Simulation summary

HSE06-D3(BJ)//r2SCAN+rVV10 with a CCSD(T) cluster correction run on amorphous SiO2 with 4.1 OH per nm², reaction O-H* + O-Al(OMe)2* → (O)2Al(OMe)* + MeOH (later ligand exchange; following O-H* + Al(OMe)3 → O-Al(OMe)2* + MeOH; the grafted Al is bonded to one O and one OH of the surface), 1.45 nm² cell (remark: r2SCAN+rVV10 missed its lab check on barriers; one patch of a glass that a learned potential made) finished: barrier height ΔE‡ = 0.23 eV, activation barrier for the reverse reaction, starting from the adsorbed products = 0.37 eV, overall energy barrier including desorption (largest rise from any state to a subsequent one) = 1.70 eV
r2SCAN+rVV10 run on bare zinc-blende ZnS(110), etch step HCl(g) → Cl (on 1 Zn) + H (on 1 S), with the surface's Zn-S parted (HCl splitting its H-Cl bond, starting over Zn and S), 1.22 nm² cell (remark: not checked against measurements; a lower path may exist) finished: activation energy from the adsorbed state = 0.64 eV, relative TS energy (separated reactants = 0) = 0.04 eV, reverse activation energy = 0.27 eV